First-principles data

[PBEsol+DMFT] Mo₂VSe₂Te₄ [P3m1, no. 156], -1% (0001) biaxial strain: largest lasting moment of a d shell in the paramagnet = 0.703 μB, largest instantaneous moment of a d shell = 1.905 μB, mass enhancement of the quasiparticles = 1.617
[DFT-PBEsol] Lu₂Cu₂SrPbSe₆ [Amm2, no. 38]: bulk modulus = 56 GPa
[GW (G0W0 from PBE)] MnSi [Pm3̄m, no. 221]: density of states within about 0.2 eV of the Fermi level = 0.881 states/eV per atom, mean Fermi velocity = 3.906 10⁵ m/s
[LDA+SOC] Li₃Ge [Fm3̄m, no. 225]: density of states within about 0.2 eV of the Fermi level = 0.329 states/eV per atom
[DFT-PBEsol] HfPd₉Ga₂ [P4/mmm, no. 123]: elastic constant C33 = 237.0 GPa, elastic constant C44 = 96.63 GPa, Poisson's ratio (Hill average) = 0.343, longitudinal speed of sound in a polycrystal = 4.837 km/s, transverse speed of sound in a polycrystal = 2.364 km/s, elastic Debye temperature = 322.2 K
[DFT-HSE06] Ta₂NiSi₂ [P4/mbm, no. 127]: density of states within about 0.2 eV of the Fermi level = 0.360 states/eV per atom
[AM05] Sc₅PdGa₄ [P4/mmm, no. 123]: density of states within about 0.2 eV of the Fermi level = 0.439 states/eV per atom
[DFT-HSE06] Rb2K2ZnP2 [R-3m]: calculated band gap = 1.48 eV